Q: What does r²SCAN give for V15Ta (space group Cmmm)?
A: The theoretical energy band gap is 0.00 eV.

Task: estimate the PBEsol result for MgBeZn4S6 (space group Cm) (-2% uniaxial strain along [100]).
Answer: theoretical energy band gap 2.59 eV

Q: What does r²SCAN give for Ga3B3As4Bi2 (space group P3m1) (+4.5% uniaxial strain along [11-20])?
A: The theoretical energy band gap is 0.00 eV.

Task: estimate the HSE06 result for Hg2NCl (space group P6_3/mmc).
Answer: theoretical energy band gap 2.52 eV

Task: estimate the PBEsol+SOC result for Gd2CN2O2 (space group P-3m1) (on the lattice of Nd2CN2O2).
Answer: theoretical energy band gap 2.48 eV

Q: What does mTASK give for Cd2HgC3N6 (space group C2/m)?
A: The theoretical energy band gap is 1.93 eV.

Q: What does B3LYP give for Fr2AsOF5 (space group I4mm) (at 4.5 GPa)?
A: The theoretical energy band gap is 5.34 eV.

Task: estimate the HSE06@PBE result for anti-K2NiF4-type K4OBr2 (+1% uniaxial strain along [110]).
Answer: theoretical energy band gap 2.48 eV

Task: estimate the PBEsol result for SnGe5 (space group P2_1/m).
Answer: theoretical energy band gap 0.00 eV

Q: What does HSE06+D3(BJ) give for LiCdBr3 (space group C2/m)?
A: The theoretical energy band gap is 4.05 eV.

Task: estimate the SG4 result for Be3Hg5S7Se (space group P3m1).
Answer: theoretical energy band gap 0.00 eV

Task: estimate the r²SCAN result for Ta5Ti3 (space group Im-3m).
Answer: theoretical energy band gap 0.00 eV

Task: estimate the LDA result for ordered CsI1.5Br0.5 (space group C2/m).
Answer: theoretical energy band gap 1.05 eV

Q: What does HSE06 give for Ba3Gd2Se6 (space group I4/mmm) (on the lattice of Ba3Lu2Se6)?
A: The theoretical energy band gap is 1.96 eV.

Q: What does PBEsol+DMFT give for Ti2WMoCo8 (space group P3m1) (+5.4% shear strain between [0001] and [1-100])?
A: The theoretical energy band gap is 0.00 eV.

Q: What does OFR2 give for RuGe2 (space group P4/mmm)?
A: The theoretical energy band gap is 0.00 eV.